First-principles data

With hybrid DFT (HSE06), we obtain for FePSe (No. 14) (ε_[001] = -1.5%, uniaxial) a computed VBM–CBM gap of 1.20 eV.
With hybrid DFT (HSE06), we obtain for IrRhSn4 (P4/mmm) a computed VBM–CBM gap of 0.00 eV.